{"formula": "monoclinic S4ThZr2", "sg": "P2/m, No. 10", "xc": "r2SCAN", "shear modulus of elasticity [GPa]": 42, "E-modulus [GPa]": 110}
{"formula": "rhombohedral Au3BaNaSb2", "sg": "R-3m, No. 166", "xc": "r2SCAN+rVV10", "shear modulus of elasticity [GPa]": 14, "E-modulus [GPa]": 37}
{"formula": "NiAs-type SV", "xc": "PBE", "shear modulus of elasticity [GPa]": 122.6, "E-modulus [GPa]": 295}
{"formula": "rhombohedral LiS2Sc", "sg": "R-3m, No. 166", "xc": "r2SCAN", "shear modulus of elasticity [GPa]": 39, "E-modulus [GPa]": 97}